* NiCl$_{2}$ surface with (10$\bar{1}$4) orientation, reaction Ni* + CH3CN(g) → Ni(CH3CN)* at a top Ni atom (originally bonded to 5 Cl), lateral cell area of 1.44 nm²: RPBE//r2SCAN+rVV10 (remark: not checked against measurements) ligand uptake energy (negative = exothermic) -0.36 eV
* gas-phase reaction WCl5(SH) → WCl5 + SH: a collision-limit estimate on ωB97M-V//PBE0-D3(BJ) (remark: not checked against measurements; spin-orbit coupling is treated only roughly) log10 of the upper limit to the high-pressure-limit rate constant (s⁻¹) at 200 °C 5.4, log10 of the upper limit to the high-pressure-limit rate constant (s⁻¹) at 300 °C 7.5, log10 of the upper limit to the high-pressure-limit rate constant (s⁻¹) at 400 °C 9.0
* otherwise H-passivated (110) surface of Si, band of the bend of GeH bonded to Si (one mode per cell) at the reacting site after the step GeH3* → GeH* + H2(g) (at two bonded surface atoms (Si-GeH3 and Si-H)), lateral cell size 1.3 nm²: DFT (PBEsol) (remark: not checked against measurements; the product may have lower forms; rough, from few k-points) absolute IR intensity A per cell (E ∥ surface, both directions summed) 20 km/mol
* NiAl (Pm-3m), randomly placed interstitial O atoms, 11.8 per 100 lattice sites: r2SCAN on PBEsol geometries DOS at E$_{F}$ 0.35 states/(eV atom)
* fcc Rh(111) / ~15 Å melt-quenched TiN / fcc Rh(111) junction, mean of 3 small samples, listed from the bottom up, close-packed rows parallel, the two leads aligned: r2SCAN + Landauer transport (remark: this method missed its lab check on sharp joins of pure metals; a learned potential made the glass; the film is partly ordered; it has moments that may be an artifact) area-specific resistance 6.68 fΩ m²
* reaction Ru(dmpd)2(g) + 3 CH3CH2OH(g) → Ru(s) + 3 CH3CHO(g) + 7 C2H4(g), dmpd: 2,4-dimethylpentadienyl: CCSD(T) with measured sublimation enthalpies enthalpy of reaction at 298 K 4.52 eV
* gaseous GaH2(AsH3), name: (arsine)dihydridogallium: ωB97M-V//ωB97X-D3(BJ) ΔE$_{relax}$ (cation, neutral geometry → cation geometry) -0.91 eV, change in anion energy upon geometry optimization from the neutral structure -0.50 eV
* Cu3Au-type Pd$_{3}$Pb, after r2SCAN structural relaxation: r2SCAN + spin-orbit coupling areal ballistic conductance for transport normal to the (001) plane 0.0922 ×10¹⁵ S/m², areal ballistic conductance for transport normal to the (110) plane 0.0954 ×10¹⁵ S/m², areal ballistic conductance for transport normal to the (111) plane 0.0967 ×10¹⁵ S/m²
* atomic O adsorbed on the clean TaC(100) surface, at an adsorbate coverage of 0.78 per square nanometre: RPBE (remark: the same calculation in r2SCAN+rVV10 missed its lab check; a bond of the surface opens) adsorption energy (negative if bound) -5.90 eV, adsorption energy using one-half the total energy of free O$_{2}$ as the zero -3.00 eV
* V/1H-WS$_{2}$ free-standing monolayer with one S2 double vacancy, both S atoms of a column removed (one V atom), saddle-point geometry for through-sheet diffusion: r2SCAN+rVV10 distance from the sheet's mid-plane 0.37 angstrom, V Bader charge 0.63 e, local magnetic moment on the V atom from Hirshfeld partitioning 0.24 μB, total magnetization 1 μB, shortest V-W distance 2.16 angstrom, shortest V-S distance 2.52 angstrom
* Si–Si bond rupture in aqueous medium with F⁻ as the etching species (silicon represented by the cluster SiH$_{2}$F–SiH$_{3}$), associative pathway, 3 additional explicit waters, etchant concentration 1 mol/L: LC-ωPBE-D3(BJ)/SMD//B3LYP-D4 (remark: this method missed its lab check; rough, as its top isn't a saddle) effective activation Gibbs energy at 25 °C (maximum rise above the lowest preceding minimum, reactants included) 89.3 kJ/mol, log₁₀(k$_{TST}$/s⁻¹) per bond (25 °C, [etchant] = 1 M) -2.9
* wurtzite AlN co-doped with Ca (4.17% of cation sites) and Ti (4.17% of cation sites), fully relaxed, one Al$_{44}$Ca$_{2}$Ti$_{2}$N$_{48}$ SQS, lowest unconstrained polarization switching pathway found for 48 f.u.: DFT-LDA (remark: not checked against measurements) ferroelectric switching energy barrier 81.9 meV per formula unit
* chd adsorbed on Al-terminated γ-TiAl(110), chd: 1,3-cyclohexadiene: rev-vdW-DF2 (remark: this method missed its lab check on binding energies) harmonic Gibbs free energy of adsorption at 10 Pa and 200 °C 0.54 eV, harmonic Gibbs free energy of adsorption at 10 Pa and 300 °C 0.77 eV, harmonic Gibbs free energy of adsorption at 10 Pa and 400 °C 1.00 eV
* GaSb, $\mathrm{B_{Ga}}$, 1 × 10²⁰ neutral defects per cubic centimeter: PBEsol (partly with r2SCAN force constants) + T-matrix and Boltzmann transport (remark: the same calculation in r2SCAN missed its lab check; the host's gap nearly or wholly closes in this functional) mean phonon relaxation rate due to defect scattering at 0.5 THz 0.052 ns⁻¹, mean phonon relaxation rate due to defect scattering at 1 THz 1.5 ns⁻¹, mean phonon relaxation rate due to defect scattering at 1.5 THz 24 ns⁻¹, mean phonon relaxation rate due to defect scattering at 2 THz 63 ns⁻¹, mean phonon relaxation rate due to defect scattering at 3 THz 7.4 ns⁻¹
* gas-phase dissociation SiEt(OMe) → Si(OMe) + C2H5: CCSD(T)//ωB97X-D3(BJ) (remark: not checked against measurements) bond dissociation energy (BDE) at 0 K 2.96 eV
* ZrCl4 adsorbed on bare InP(110), coverage 0.68 per nm², intact: r2SCAN+rVV10 net Bader charge of the adsorbate -0.30 e, ΔE$_{vac}$ on adsorption 0.45 eV
* gas-phase dissociation GeMe(NH2)2 → GeMe(NH2) + NH2: PBE0-D3(BJ)//ωB97X-D3(BJ) (remark: not checked against measurements) bond dissociation energy (BDE) at 0 K 1.92 eV
* Cu (Fm$\bar{3}$m, no. 225), under uniaxial compression along [111], all other stress components relaxed: r2SCAN meta-GGA d(Cu–Cu) of the most stretched bond at a compressive strain of 0% 2.527 angstrom, d(Cu–Cu) of the most stretched bond at a compressive strain of 0.8% 2.532 angstrom, d(Cu–Cu) of the most stretched bond at a compressive strain of 2% 2.541 angstrom, d(Cu–Cu) of the most stretched bond at a compressive strain of 4% 2.558 angstrom, d(Cu–Cu) of the most stretched bond at a compressive strain of 6% 2.578 angstrom, d(Cu–Cu) of the most stretched bond at a compressive strain of 8% 2.603 angstrom
* isolated system of one neutral carbon atom and one neutral rubidium atom, screened-to-unscreened ratio of the internuclear potential, for the lowest state found: scalar-relativistic r2SCAN (remark: not checked against measurements) screening function of the repulsive pair potential at 1.5 Å 0.00216, screening function of the repulsive pair potential at 1.6 Å 0.00146, screening function of the repulsive pair potential at 1.8 Å 0.000558, screening function of the repulsive pair potential at 2 Å -0.000473, screening function of the repulsive pair potential at 2.2 Å -0.00122
* amorphous form of InGaZnO$_{4}$, In atom (bonded to 6 O; 3.63 Å from the defect) at an O vacancy holding one H (charge +1; as H on metal; the missing O was bonded to 3 In and 1 Ga; nearest metals In at 1.9 Å, In at 2.1 Å, Ga at 2.4 Å, In at 2.4 Å and Ga at 3.3 Å): HSE06 on r2SCAN geometries (remark: such values missed their lab check, which had only other elements; a learned potential made the glass; includes a lasting rearrangement of the glass) ¹¹⁵In nuclear quadrupole coupling constant (C_Q) 226 MHz
* dissociative electron capture by gaseous TaF$_{2}$Cl$_{3}$ to give TaFCl$_{3}$ + F⁻: B2GP-PLYP-D3(BJ)//ωB97X-D3(BJ) (remark: not checked against measurements) 0 K thermochemical threshold energy 2.27 eV
* thermal ALD of RhSi on Si-terminated MnP-type RhSi(011) (b < a < c) using Rh(CH$_{2}$CHCH$_{2}$)(CO)$_{2}$ followed by SiH$_{4}$, doses: 10 Pa for 2 s then 100 Pa for 10 s, with 5 s purges: a mean-field microkinetic model on rev-vdW-DF2 (worse than guessing on published processes) (remark: this model missed its lab check; growth from the precursor alone may be false; the model has no sink for the precursor's carbon, so any that stays limits growth; the precursor may go on decomposing, so the real window may end far lower; the film may be impure; a dose's limit may be the assumed depth at some temperatures) lower bound of the atomic layer deposition temperature window, scanned over 50–400 °C 225 °C
* amorphous In-Ga-Zn oxide (In:Ga:Zn = 4:2:3), In atom (bonded to 6 O at 2.03 to 2.53 Å), defect-free, quenched sample 4: r2SCAN meta-GGA (remark: such values missed their lab check, which had only other elements; a learned potential made the glass) ¹¹⁵In nuclear quadrupole coupling constant (C_Q) -307 MHz, asymmetry η$_{Q}$ of the quadrupole coupling tensor 0.71
* a-In–Ga–Zn–O with cation ratio In:Ga:Zn = 1:1:2, O atom (bonded to 1 In and 3 Zn; to 1 In and 2 Zn without the defect; 2.41 Å from the defect) at interstitial H (charge -1; as H on metal; nearest metals In at 1.8 Å, In at 2.0 Å, In at 2.9 Å, Zn at 3.0 Å and Zn at 3.0 Å): LAK on r2SCAN geometries (remark: such values missed their lab check; a learned potential made the glass; usually not the lowest form at this charge; includes a lasting rearrangement of the glass; the sign means little, as η is near 1) ¹⁷O QCC (C_Q) 2.98 MHz